Simulation summary

Crystal; System; Theory; Remark; Result
anti-aligned bilayer PtS2 under interlayer sliding (initial stacking AbC AcB, final stacking AbC BaC); at +4% biaxial strain, sites lettered from the bottom, anions in capitals; optB86b-vdW; not checked against measurements; interlayer shear strength 580 MPa
PtSSe on SnS2 with the S plane at the interface (S-Pt-Se upward), sliding from AbC AcB to AbC BaC stacking; sites lettered from the bottom, anions in capitals, strained to a common lattice; LDA; not checked against measurements; maximum restoring shear stress for interlayer sliding away from AbC BaC stacking 653 MPa
a bilayer of GaSe-type Ga2SSe (Se-Ga-Ga-S from the bottom) on GaS sliding from AbbA BaaB to AbbA CbbC stacking; sites lettered from the bottom, anions in capitals, strained to a common lattice; r2SCAN+rVV10; "not checked against measurements; the shear stress is rough"; peak interlayer shear stress (out of AbbA BaaB stacking) 275 MPa
antiparallel (AP) bilayer with HfS2 above ZrS2 in the sliding transition from initial AbC AcB to final AbC BaC stacking; sites lettered from the bottom, anions in capitals, strained to a common lattice; rev-vdW-DF2; not checked against measurements; maximum restoring shear stress for interlayer sliding away from AbC AcB stacking 263 MPa
a bilayer of GaSe-type GaInS2 (S-In-Ga-S from the bottom) on HfSe2 sliding from AbC AbbA to AbC BccB stacking; sites lettered from the bottom, anions in capitals, strained to a common lattice; r2SCAN+rVV10; "not checked against measurements; the shear stress is rough"; peak interlayer shear stress (out of AbC AbbA stacking) 340 MPa
bilayer of WSiGeN4 (N-Si-N-W-N-Ge-N from the bottom) on MoSi2N4 sliding from AbBcBbA BaAcAaB to AbBcBbA CbBaBbC stacking; sites lettered from the bottom, anions in capitals, strained to a common lattice; LDA; not checked against measurements; peak interlayer shear stress (out of AbBcBbA BaAcAaB stacking) 1277 MPa
monolayer SnS2 on monolayer ZrS2 (parallel, AbC AbC → AbC BcA sliding); sites lettered from the bottom, anions in capitals, strained to a common lattice; rev-vdW-DF2; not checked against measurements; peak interlayer shear stress (AbC AbC start) 435 MPa
monolayer MgCl2 on monolayer GaS in parallel alignment, on sliding from AbbA BcA to AbbA CaB registry; sites lettered from the bottom, anions in capitals, strained to a common lattice; LDA; not checked against measurements; peak interlayer shear stress (out of AbbA BcA stacking) 225 MPa
bilayer of H-MoSTe (S-Mo-Te from the bottom) sliding from AbA BaB to AbA CbC stacking; sites lettered from the bottom, anions in capitals; r2SCAN+rVV10; "not checked against measurements; rough, as the gap is nearly or fully closed"; peak shear stress between the layers on leaving the AbA BaB registry 571 MPa
a bilayer of H-WSeTe (Se-W-Te from the bottom) on H-WSeTe (Te-W-Se from the bottom) sliding from AbA BaB to AbA CbC stacking; sites lettered from the bottom, anions in capitals; r2SCAN+rVV10; not checked against measurements; peak shear stress between the layers on leaving the AbA BaB registry 483 MPa
monolayer MgCl2 on monolayer PtSe2 (parallel, AbC AbC → AbC BcA sliding); sites lettered from the bottom, anions in capitals, strained to a common lattice; LDA; not checked against measurements; peak interlayer shear stress (out of AbC BcA stacking) 268 MPa
a parallel bilayer of MgCl2 on SnS2 sliding from AbC AbC to AbC BcA stacking; sites lettered from the bottom, anions in capitals, strained to a common lattice; LDA; not checked against measurements; peak interlayer shear stress (AbC AbC start) 243 MPa